First-principles data

Crystal	Symmetry	Theory	Elastic constant C44 [GPa]	Poisson's ratio (Hill average)	Longitudinal speed of sound in a polycrystal [km/s]	Transverse speed of sound in a polycrystal [km/s]	Elastic Debye temperature [K]
CoFe3Ni12	No. 123	EAM (force field)	117.8	0.308	5.470	2.881	430.5